Compound & Method & Remark & log10 of the forward rate coefficient in s⁻¹ per surface site at 200 °C, for unit coverages of the reactants & log10 of the forward rate coefficient in s⁻¹ per surface site at 300 °C, for unit coverages of the reactants & log10 of the forward rate coefficient in s⁻¹ per surface site at 400 °C, for unit coverages of the reactants & log10 of the reverse rate constant in s⁻¹ at 300 °C, per site at unit coverages \\
\hline
the reaction CH2CHCCH2* + O* → CH2CHCCH* + OH* on Mo(110) & harmonic transition-state theory on r²SCAN+rVV10//rev-vdW-DF2 & the same calculation in rev-vdW-DF2 missed its lab check on barriers; a lower path, on which other bonds change too, may exist & -2.3 & 0.5 & 2.4 & 3.5 \\